Calculated properties

## monoclinic AgAlSeS in Cc
r2SCAN meta-GGA results
C11: 96.0 GPa
C12: 41.5 GPa
C13: 54.4 GPa
C22: 98.7 GPa
C23: 56.3 GPa
C33: 74.3 GPa

## tetragonal Cu4ZrSe4 in I-42m
r2SCAN meta-GGA results
C11: 104 GPa
C12: 43.2 GPa
C13: 51.7 GPa
C33: 101 GPa
C44: 31.9 GPa
C66: 40.2 GPa

## MgCdGe2As4 in I-4
r2SCAN+rVV10 and r2SCAN results
C11: 93.8 GPa
C12: 48.0 GPa
C13: 50.9 GPa
C33: 79.2 GPa
C44: 41.5 GPa
C66: 37.3 GPa

## monoclinic MgMn4O8 in Pc
r2SCAN+U and HSE06 results
C46: -5.1 GPa